Computed values

Crystal	Symmetry	Method	Volume [Å³/atom]
Mg5CdPt4Au2	I4/mmm	MACE-MPA-0 (machine-learned potential)	16.9